First-principles data

## SrPtGe (space group No. 198), (001) facet, d$_{slab}$ = 9.9 Å
HSE results
work function: 3.28 eV

## CoAgAl$_{2}$ (space group No. 119), (100) facet, d$_{slab}$ = 9.1 Å
GGA-PBEsol results
work function: 4.54 eV

## U$_{2}$Pt$_{2}$In (space group No. 136), (100) facet, d$_{slab}$ = 14.8 Å
GGA-PBEsol results
work function: 3.44 eV

## SrCuGe (space group No. 109), (110) facet, d$_{slab}$ = 12.1 Å
SG4 results
work function: 3.23 eV

## RuOsTe4 (space group P2/m), (110) surface, 6.4 Å film
SG4 results
work function: 4.43 eV

## MnP-type WP, (010) facet, d$_{slab}$ = 4.8 Å
r2SCAN+SOC results
work function: 4.69 eV

## Fr2NbBr6 (space group Fm-3m), (110) surface, 11.4 Å film
r²SCAN results
work function: 4.27 eV

## Sc$_{4}$Zn$_{3}$Si (space group No. 166), (10$\bar{1}$0) facet, d$_{slab}$ = 6.7 Å
GAM results
work function: 3.43 eV

## InGa$_{3}$, (100) slab, ~8 Å thick ({110} of the parent tetragonal lattice)
GGA-PBEsol results
work function: 4.19 eV

## Ca$_{4}$Mg (space group No. 87), (001) facet, d$_{slab}$ = 10.0 Å
r2SCAN+rVV10 results
work function: 2.84 eV

## MoCoGa (space group I4mm), (100) surface, 11.0 Å film
GGA-PBEsol results
work function: 4.13 eV

## Pt3In (space group I4/mmm), (100) surface, 6.1 Å film
r²SCAN results
work function: 5.10 eV

## Au$_{5}$Sn (space group No. 155), (10$\bar{1}$0) facet, d$_{slab}$ = 8.8 Å
r²SCAN results
work function: 4.80 eV

## Sc$_{2}$ZrZn, (110) slab, ≈9-Å-thick layer with the outermost Sc substituted by Y, indices in the ordered crystal's lattice basis
mTASK results
work function: 2.92 eV

## Ti2NbMo3 (space group Amm2), (010) surface, 8.7 Å film
r2SCAN+SOC results
work function: 4.37 eV

## UMoC2 (space group Pnma), (001) surface, 16.5 Å film
HSE results
work function: 5.01 eV